Calculated properties

- BaIr6Al12 (space group R-3m): r2SCAN absorption cross section per unit volume of a small sphere in water from 400 to 700 nm 14 μm²/μm³, absorption cross section per unit volume of a small sphere in water from 700 to 1350 nm 9.9 μm²/μm³